DFT results

| compound | symmetry | system | functional | remark | result |
|---|---|---|---|---|---|
| Hg5S2Te3 | I-4m2 | (100) surface, 6.7 Å film | PBEsol | doubtful: the cell's symmetry or starting geometry may have kept it from a lower structure | theoretical minimum vertical band gap 0.264 eV |
| orthorhombic Ca2In8Ga | Cmmm, #65 | Sn_In (site 3 of 3), 1 in 24 | HSE06 | - | ΔE_sub 0.2 eV |
| SrZrO3 | Pnma | In substituting for Zr, 1 in 8 | optB88-vdW | doubtful: it includes the strain energy of another functional's geometry | ΔE_sub 8.2 eV |
| tetragonal LaAu2Ag2 (100) surface | I4/mmm, #139 | 10.0 Å film | PBEsol | - | DOS within ~0.2 eV of E_F 0.505 states/eV per atom |
| rock-salt barium polonide (110) surface | - | 5.0 Å film | HSE06 | - | E_vac − E_CBM 2.1 eV |
| ZrSe2I2 | - | Hf substituting for Zr in a sheet, 16.7% Hf | HSE06 | - | VBM depth below vacuum 6.4 eV |
| orthorhombic Pt3Ni7 (110) surface | Pmm2, #25 | 8.4 Å film | N12 | - | work function 5.0 eV |
| tetragonal RuIrO4 (100) surface | I41md, #109 | 9.5 Å film | r2SCAN+rVV10 | - | E_surf 2.0 J m-2 |
| tetragonal ordered Cs0.5Rb0.5CaAs | P4mm, #99 | - | r²SCAN | - | directional harmonic mean hole mass ⟨1/m_h*⟩⁻¹ 0.984 m0; median optical transition energy E_med 4.192 eV |
| hexagonal Ti6CuTe2 | P-62m, #189 | - | r²SCAN | - | DOS within ~0.4 eV of E_F 0.760 states/eV per atom |
| tetragonal RhZnBi4 | P4/mmm, #123 | - | PET-OMat-S (machine-learned potential) | - | bulk modulus B_0 55 GPa |
| monoclinic CdHg2S3 | C2, #5 | - | DD-RSH-CAM | - | theoretical maximum bandgap in the neighbourhood of the Fermi energy 2.430 eV; theoretical electronic gap between occupied and empty levels 2.430 eV |
| monoclinic NbWS3Se | P21/m, #11 | - | rVV10 | - | theoretical electronic band gap 0.0 eV |
| Sc2VRh5B2 | P4/mbm | neutral Rh vacancy (4-fold site), 40-atom cell | HSEsol | - | DOS within ~0.4 eV of E_F 0.237 states/eV per atom; spin polarization near E_F 22.91 %; total magnetic moment per cell 7.013 μ_B; highest spin magnetic moment among all atomic sites 1.480 μ_B |
| rhombohedral Zr2Ti2CrN5 | R3m, #160 | neutral Zr_Cr, 40-atom cell, from the pure elements | PET-OMat-S (machine-learned potential) | - | defect formation enthalpy ΔH_f -2.1 eV |
| CaLaPd5P2 | P4/mmm | Zr substituting for La, 1 in 4 | r2SCAN+SOC | - | DOS within ~0.4 eV of E_F 0.274 states/eV per atom |
| monoclinic SrCuMnSe3 (010) surface | P21/m, #11 | 7.8 Å film | r²SCAN | - | E_surf 0.5 J m-2 |
| tetragonal PdCuAsO (100) surface | P4/nmm, #129 | 5.8 Å film | r²SCAN | - | DOS within ~0.2 eV of E_F 0.678 states/eV per atom |
| tetragonal YSc4Ir5 (110) surface | P4/mmm, #123 | 9.1 Å film | r²SCAN | - | average nearest-neighbor distance 2.742 angstrom; slab thickness between the outermost nuclei 7.504 angstrom; minimum atomic pair distance r_min 2.663 angstrom |
| tetragonal MgRuGa (110) surface | I4mm, #107 | 6.7 Å film | r²SCAN | - | DOS within ~0.2 eV of E_F 0.562 states/eV per atom |
| RuPtNi2Al2 | - | thin (110)-oriented layer, about 8 Å thick | HSE06 | - | work function 4.8 eV |
| orthorhombic LuInO3 (001) surface | Pnma, #62 | 10.8 Å film | HISS+SOC | - | theoretical electronic band gap 3.9 eV |
| VMn2Ga | Fm-3m | (110) surface, 8.1 Å film | LDA | doubtful | DOS within ~0.2 eV of E_F 1.022 states/eV per atom; spin polarization near E_F -31.07 %; highest spin magnetic moment among all atomic sites 2.956 μ_B |
| trigonal TiMo3S5Se3 | P3m1, #156 | - | GFN1-xTB (tight binding) | doubtful: it relaxed to a cell whose proportions differ from the given one's by over 8% | DOS within ~0.4 eV of E_F 0.219 states/eV per atom |